Within PBEsol, CaMg₂Te₃ (calcium magnesium telluride) in Cmcm, #63 is found to have a mean electron mass of 0.53 electron masses.
Within BEEF-vdW, GeSSe in P2₁/c, #14 is found to have a mean electron mass of 0.96 electron masses.
Within PBEsol, Mg2CdHgTe4 in Pm is found to have a mean electron mass of 0.11 electron masses.
LaScAg2F8 in I4/mmm was studied in r2SCAN, where its mean electron mass equals 0.61 electron masses.
Within PBEsol, CsRb₂Au₃Bi₂ intermetallic in R3̄m, #166 is found to have a mean electron mass of 0.23 electron masses.
Within N12-SX, Ba₂IrH₅ (barium iridium hydride) in I4mm, #107 (remark: doubtful) is found to have a mean electron mass of 0.82 electron masses.
ordered Mg₀.₄Hg₀.₆S₀.₂Te₀.₈ in R3m, #160 was studied in HLE17 (remark: doubtful: the gap is so narrow that the bands may be inverted), where its mean electron mass equals 0.07 electron masses.
Within LDA, Li₃Ag₃In₂Al₄Se₁₂ in I4̄, #82 is found to have a mean electron mass of 0.18 electron masses.
InGaS₂Te in Cc, #9 was studied in r2SCAN, where its mean electron mass equals 0.26 electron masses.
Cd2Zn3SeTe4 in R3m was studied in r2SCAN, where its mean electron mass equals 0.11 electron masses.
AlGaSSe₂ in Cc, #9 was studied in PBEsol, where its mean electron mass equals 0.26 electron masses.
Within MS2, KRbS (potassium rubidium sulfide) in P6₃/mmc, #194 is found to have a mean electron mass of 0.32 electron masses.
Mg2CdZnTe4 in R3m was studied in r2SCAN, where its mean electron mass equals 0.15 electron masses.
Within LDA, Cs₃AgF₄ (cesium silver fluoride) in Immm, #71 is found to have a mean electron mass of 0.81 electron masses.
CsScO₂ (cesium scandium oxide) in P4/nmm, #129 was studied in PBEsol, where its mean electron mass equals 0.99 electron masses.
Within r2SCAN, Al₆GaSb₃As₄ in R3m, #160 is found to have a mean electron mass of 0.10 electron masses.